DFT results

According to r²SCAN, Ga2Fe2ScC in No. 123 has a bare intraband plasma frequency ħω_p of 3.14 eV, a lowest plasmon energy of 16.50 eV, a solar absorptance of an opaque sample of 47 %, a visible light transmittance of a 10 nm film of 33 % and an average interband ε₂ between 800 and 2500 nm of 34.